(010) Mn2CoNiP2 surface (P21/m), film thickness 3.4 Å by revPBE -> net magnetic moment 1.21 μB per atom
IrO2 (P42/mnm) by BLYP -> density of states within about 0.2 eV of the Fermi level 0.537 states/eV per atom
MgCdSn2O6 (R3), neutral interstitial Li, calculated in a cell of 40 atoms by WC -> calculated widest gap near the Fermi level 1.428 eV, calculated gap between filled and empty levels 0.000 eV
GeSi2N4 (Pm) by MACE-MPA-0 (machine-learned potential) -> volume 11.2 Å³ per atom
AgGa4 (Ccce) by r²SCAN -> density of states within about 0.4 eV of the Fermi level 0.329 states/eV per atom
CdHg3Zn4Se8 (R3m) by GGA-PBE -> volume 26.9 Å³ per atom
HfMo2 (Fd-3m) by GGA-PBEsol -> lattice constant a 7.491 Å [observed: a = 7.56 Å (C15 Cu2Mg type)]
Ga2AlN2P (P3m1) by GGA-PBE -> density of states within about 0.4 eV of the Fermi level 0.064 states/eV per atom